Task: estimate the r2SCAN+rVV10 result for the CuAu(101)/MgO(110) interface.
Answer: equilibrium interface separation deq 2.33 angstrom

Task: estimate the r2SCAN+rVV10 result for the Cd(0001)/BP(110) interface.
Answer: equilibrium interface separation deq 2.23 angstrom

Task: estimate the r2SCAN+rVV10 result for the Ru(0001)/MgGa2O4(001) interface.
Answer: equilibrium interface separation deq 2.21 angstrom

Q: What does r2SCAN+rVV10 give for the Sb(0001)/VC(110) interface?
A: The equilibrium interface separation deq is 2.07 angstrom.

Q: What does r2SCAN+rVV10 give for the Nb(110)/NbC(110) interface?
A: The equilibrium interface separation deq is 1.63 angstrom.

Q: What does r2SCAN+rVV10 give for Au(001) on HfO2(101) (tetragonal zirconia structure)?
A: The equilibrium interface separation deq is 2.06 angstrom.

Task: estimate the r2SCAN+rVV10 result for the Al3Sc(111)/BeO(10−10) interface.
Answer: equilibrium interface separation deq 2.40 angstrom

Q: What does r2SCAN+rVV10 give for the CuAu(101)/HfGeO4(001) interface?
A: The equilibrium interface separation deq is 2.16 angstrom.

Q: What does r2SCAN+rVV10 give for the Pt3Sn(111)/CaWO4(112) interface?
A: The equilibrium interface separation deq is 1.65 angstrom.

Q: What does r2SCAN+rVV10 give for the AgMg(110)/graphite-structured C(0001) interface?
A: The equilibrium interface separation deq is 3.80 angstrom.

Q: What does r2SCAN+rVV10 give for Pb(111) on Si2N2O(110) (sinoite structure)?
A: The equilibrium interface separation deq is 2.24 angstrom.

Task: estimate the r2SCAN+rVV10 result for the TiAl(101)/CoSi2(111) interface.
Answer: equilibrium interface separation deq 2.02 angstrom